Calculated properties

| crystal | method | result |
|---|---|---|
| As in place of one Si atom 3.8 Å below the Co/Si-terminated CoSi2(110) surface | rev-vdW-DF2 | z(As) − z(top atoms of clean surface) -3.80 Å; Δr(As) relative to the lattice site 0.01 Å; d_min(As–Co) 2.29 Å; d_min(As–Si) 2.72 Å; Bader effective charge of As -0.10 e; Δr_max (host atoms) 0.09 Å |
| single As-for-Ru substitution in the uppermost atomic plane of Ru(101̄1) | rev-vdW-DF2 | z(As) − z(top atoms of clean surface) 0.12 Å; Δr(As) relative to the lattice site 0.14 Å; d_min(As–Ru) 2.64 Å; Bader effective charge of As -0.16 e; Δr_max (host atoms) 0.05 Å |
| As in place of one Ni atom in the top plane of the ferromagnetic Ni(100) surface | rev-vdW-DF2 | z(As) − z(top atoms of clean surface) 0.15 Å; Δr(As) relative to the lattice site 0.15 Å; d_min(As–Ni) 2.47 Å; Bader effective charge of As -0.12 e; change in the slab's magnetic moment -2.1 μ_B; Δr_max (host atoms) 0.03 Å |